Computed values

crystal, space group, system, functional, remark, result
clean (110)-oriented InP surface, -, "O atom (in O3Ru; bonded to Ru, and to In of the surface) of reacted RuO4 (split into O3Ru (on In and P) and O (on In and P)), coverage 0.68 × 10¹⁴ cm⁻²", HSE06 ΔSCF on r²SCAN+rVV10 geometries, "not checked against measurements; other products may be lower; less sure, as electrons probably drifted into a level that the hole pulls down", O 1s binding energy minus that of O bonded to Ru in gaseous RuO4 -4.54 eV
one additional Br atom incorporated in an amorphous TiSi matrix, -, average over structural realizations, r²SCAN on a learned potential's geometries, an unconverged hop may be higher; the chain of hops may not join up in DFT; a learned potential made the glass, mean jump distance along the easiest infinite diffusion path 1.2 Å
amorphous In-Ga-Zn oxide (In:Ga:Zn = 1:3:2), -, "Ga atom (bonded to 4 O at 1.83 to 1.85 Å) (the higher in coupling of 2 such), defect-free, quenched sample 8", HSE06 on r²SCAN geometries, such values missed their lab check; a learned potential made the glass, ⁷¹Ga NMR quadrupolar coupling parameter C_Q 22.1 MHz
wet-etch step in which aqueous OH⁻ breaks the Si-O bond of the SiO2 cluster model SiF3-OSiH3, -, "without additional explicit water molecules, etchant 1 mol L⁻¹, associative route", LC-ωPBE-D3(BJ)/SMD//B3LYP-D4, this method missed its lab check; with so few waters the barrier may be far off, largest free energy barrier at 25 °C measured from the reactants or any preceding minimum 97.8 kJ/mol; common logarithm of the transition-state theory (TST) rate per bond per second in 1 molar etchant at 25 °C -4.3
"3.0×10²¹ cm⁻³ O-doped SiC (polytype 4H, P63mc, Si-site dopant fraction 6.25%)", -, "periodic array of neutral dopants, site beside 4 C (quasi-cubic), at the undoped r2SCAN lattice, lowest competing form, moved to the site beside 4 C (hexagonal), site symmetry m", DFT (r2SCAN), not checked against measurements, energy relative to the preferred form with site symmetry m 0.24 eV; mean NN distance dNN of O 2.167 Å; distance from O to its closest neighboring atom 1.511 Å; length of the longest bond between oxygen and its nearest neighbours 2.820 Å; off-centre displacement of oxygen 0.33 Å
zinc-blende GaP, -, "palladium-on-gallium substitution (Pd_Ga), charge-state-specific ground-state geometry", hybrid DFT (HSE06), the spin is unsure; not checked against measurements, (-/2-) defect level above the top of the valence band 1.42 eV; pressure coefficient of the energy separation from the VBM up to the (-1/-2) level 5 meV/GPa; d[EC − ε(-1/-2)]/dP -25 meV/GPa
"octafluorocyclobutane adsorbed on aminated monoclinic HfO2(001), with 3.8 bridging NH2 and 3.8 bridging OH per nm²", -, molecularly adsorbed at 0.95 per nm², rev-vdW-DF2//r²SCAN+rVV10, "not checked against measurements; the surface is metastable, as it has a lower form", adsorbate binding energy Eb (more negative = stronger binding) -0.31 eV
reactant complex (RC) of the protolysis Ta(CH3)2(NH2)Cl2(g) + NH3(g) → Ta(CH3)(NH2)2Cl2(g) + CH4(g), -, S = 0, PBE0-D3(BJ)//ωB97X-D3(BJ), not checked against measurements, ΔH(298 K) relative to separated reactants -62.8 kJ/mol
H interstitial adjacent to the In-terminated InP(001)/HfO2 interface, -, "0.5 Å into the amorphous HfO2 from interface 2, the lower cation-terminated (001) face of InP against HfO2, bonded to 1 H at charge +1, bonded to 1 Hf + 1 In at charge -1", TASK, one site in one model; the defect moves or rebonds away from this site; a charge may be bound only by the small cell; the same calculation in HSE06 missed its lab check, "effective electron correlation energy, U_eff, of the defect in charge state 0 -0.14 eV"
amorphous 2:1:1 indium-gallium-zinc oxide, -, "Ga atom (with a share of the trapped electrons; neighbours O at 1.85, 1.85 and 2.00 Å; nearest metal Ga at 2.43 Å; 1.7 Å from the defect) at an O vacancy (charge 0; the missing O was bonded to 1 In and 2 Ga; nearest metals Ga at 1.1 Å, Ga at 1.7 Å, In at 2.6 Å, In at 3.0 Å and Zn at 3.3 Å)", LAK ΔSCF on r²SCAN geometries, not checked against measurements; a learned potential made the glass, Ga 2p XPS binding energy shift vs. the mean over Ga atoms in the defect-free film -0.55 eV
"slab of Ge(100)-(2×1) with one OH and one H bonded to every dimer, OH lining one side of the row and H the other", -, "etch step (*Ge)2(*GeH)Ge(OH) + HF(g) + HF(g) → (*Ge)2GeF(OH) + *GeH2 + HF(g) (HF breaking the Ge-Ge dimer bond, with a second HF as the proton's relay), at the Ge initially bonded to O at 1.80 Å and to Ge at 2.44, 2.45 and 2.51 Å, breaking its 2.51 Å bond, 1.28 nm² cell", HSE06-D3(BJ)//r²SCAN+rVV10, "its k-points omit Γ, so the gap may be too wide", "calculated thin-slab bandgap (before the etch step, surface states included) 1.77 eV; position of the slab's highest filled level prior to reaction, with the vacuum level set to zero -5.32 eV; slab LUMO energy vs. vacuum before the reaction step -3.55 eV; calculated Eg (thin slab with surface states, after the step, any gaseous product desorbed) 1.84 eV; highest occupied eigenvalue of the reacted slab, referenced to the vacuum level, with no gas-phase products present -5.34 eV; lowest unoccupied orbital energy ε_LUMO of the slab relative to E_vac (post-step, any volatile product removed) -3.50 eV"
Cu3Al, Pmmn, "substrate-free layer, 0.45 nm thick, parallel to the (001) plane, a shorter than b, 4 atomic layers, Al/Cu-terminated on both faces, cut 0.77 Å above the next Cu layer, 300 K, current along [010]", PBEsol on rescaled r²SCAN geometries, not checked against measurements, ballistic electrical conductance per unit width with a rigid -0.2 eV shift of the Fermi level 7.71 G₀/nm; ballistic electrical conductance per unit width with a rigid -0.1 eV shift of the Fermi level 8.03 G₀/nm; ballistic electrical conductance per unit width with a rigid +0.1 eV shift of the Fermi level 8.49 G₀/nm; ballistic electrical conductance per unit width with a rigid +0.2 eV shift of the Fermi level 8.08 G₀/nm
Ni at the (11-24)[1-100] symmetric tilt grain boundary of hcp Ru, -, "solute swapped for a Ru atom 1.2 Å from the plane of the boundary, one per 0.65 nm² of boundary area", DFT (r2SCAN), this method missed its lab check, E_seg vs. substitutional solute in bulk Ru (E_seg < 0: segregation favored) -0.37 eV
wet-etch step in which aqueous H2F3⁻ breaks the Si-N bond of the SiCN cluster model Si(CH3)2(NH2)-NHSiH3, -, "extra explicit waters: 3, etchant: 1 M, mechanism: associative", r²SCAN-D4/SMD//B3LYP-D4, this method missed its lab check, "relative Gibbs energy of the pre-reactive complex (25 °C, separated reactants as zero) -15.2 kJ/mol; ΔG at 25 °C from the separated reactants to the first transition state (Si–F bond formation with hydrogen transfer) 10.7 kJ/mol; ΔG for forming the first intermediate, an adduct, from the separate reactants at 25 °C -25.5 kJ/mol; ΔG(separated reactants → TS2) at 25 °C (H transfer) 1.4 kJ/mol; ΔG(IM2) relative to isolated reactants (adduct, T = 25 °C) -16.6 kJ/mol; ΔG(TS3, Si–F formation) vs. separated reactants at 25 °C 17.9 kJ/mol"
reaction of HF in water that breaks the Si-O bond of Si(C2H5)(CH3)2-OSiH3 (cluster model of a silylated oxide or low-k film), -, "3 additional explicit water molecules, 1 M etchant, direct pathway without adduct formation", PBE0-D3(BJ)/SMD//B3LYP-D4, this method missed its lab check, "relative Gibbs energy of the pre-reactive complex (25 °C, separated reactants as zero) 23.5 kJ/mol; Gibbs energy at 25 °C of the activated complex (formation of Si–F, rupture of Si–O, 4 hydrogen transfers) taking the separated reactants as zero 109.9 kJ/mol; ΔGPC relative to isolated reactants (T = 25 °C) 19.0 kJ/mol"
Rh, Fm-3m, "cleavage along a (111) plane doped with In at Rh sites, In areal density 4.0 nm⁻², i.e. 1 per 4 in-plane primitive cells, uncharged cell, interlayer spacing 2.19 Å at the cut", r²SCAN+rVV10 on r²SCAN geometries, not checked against measurements; r2SCAN probably overstates the clean faces' magnetism, "change in work of separation per In solute atom vs. the undoped crystal, without surface relaxation -0.86 eV; critical stress σc for rigid cleavage, estimated at the r²SCAN peak-stress opening 33.0 GPa; peak traction change Δσ_max/σ_max,0 relative to the pure crystal (estimated at the r²SCAN peak opening) -10.9 %"
Mo, Im-3m, "ordered alloy with W substituting for 1 of 16 Mo atoms, neutral Mo15W supercell, space group Pm-3m", RPBE, -, average lattice constant a (per host unit cell) 3.177 Å
B_i near the SiO2/Si3N4 interface, -, "1.1 Å into the amorphous Si3N4 from interface 2, bonded to 1 N + 2 O at charge +3, bonded to 1 N + 1 O + 1 Si at charge -1", hybrid DFT (HSE06), one site in one model; includes a wider rearrangement of the stack; not converged with the cell's size; this method missed its lab check, "+1/-1 trap level above the valence band edge of amorphous Si3N4 1.96 eV; trap depth below the conduction band of amorphous Si3N4, +1/-1 transition 2.49 eV; +1/-1 trap level above the valence band edge of amorphous SiO2 4.29 eV; trap depth below the conduction band of amorphous SiO2, +1/-1 transition 3.18 eV"
the reaction CCHCHCHCHC* → CCHCHCHCC* + H* on Pt(111), -, -, harmonic transition-state theory on RPBE//rev-vdW-DF2, -, "base-10 logarithm of the forward reaction rate constant in s⁻¹ at 200 °C -0.9; base-10 logarithm of the forward reaction rate constant in s⁻¹ at 300 °C 1.5; base-10 logarithm of the forward reaction rate constant in s⁻¹ at 400 °C 3.3; log10 kb (s⁻¹ per site, unit coverages) at 300 °C 5.3"
bare TiN(100), -, "one impact of a neutral 5 eV O atom, incident along the normal, on a line that passes 1.08 Å from N at the top and 1.12 Å from Ti 0.2 Å below the top, slab at 0 K, depths below the host's highest atom, negative above it", r²SCAN molecular dynamics, "the total energy wasn't well conserved; one trajectory, not a mean", projectile's kinetic energy 1.1 fs into the simulation 5.42 eV; projectile's kinetic energy 8.7 fs into the simulation 6.42 eV; projectile's kinetic energy 15.5 fs into the simulation 7.68 eV; projectile's kinetic energy 23.1 fs into the simulation 2.65 eV; projectile's kinetic energy 24.1 fs into the simulation 1.67 eV; projectile's kinetic energy 34.8 fs into the simulation 3.41 eV
single Al adatom on monolayer h-BN under 3% of biaxial tension, -, -, r²SCAN+rVV10, this method missed its lab check on metal adatoms, adsorption energy relative to the free atom (negative = bound) -0.356 eV
InAlP2, P-4m2, Ca on Al's site, hybrid DFT (HSE06), a lower state may be missing; a further charge may be stable; not checked against measurements, maximum stable charge state 0.00 e; lowest stable charge state q -1 e
beta-Ga2O3, -, "complex formed by a lithium-on-gallium substitution and a calcium-on-gallium substitution (Li_Ga–Ca_Ga), charge -2, spin 1/2, on the Ga site with 4 O at a mean 1.84 Å and the Ga site with 6 O at a mean 2.00 Å, about C1 symmetry, nucleus: Ga with 4 O at 1.78 to 1.89 Å, 3.01 Å from the atom with the most spin", hybrid DFT (HSE06), the isotropic part lacks core polarization, isotropic hyperfine parameter a(⁶⁹Ga) -7.42 MHz; dipolar hyperfine coupling T(⁶⁹Ga) (A∥ = A_iso + 2T) 0.55 MHz
diffusion of Al in the plane of the coincidence interface of Ir(111) with Si-terminated 3C-SiC(111), -, "surface cell ratio 4:3, misorientation 30°, ε1 = 1.9% and ε2 = 1.9% in SiC", RPBE, the same calculation in r2SCAN missed its lab check; an idealized interface, "excess energy of Al on a substitutional site over the most favorable Al configuration there 0.00 eV; relative energy of the substitutional Al–vacancy pair on Ir sites, referenced to the most stable Al state there 1.12 eV"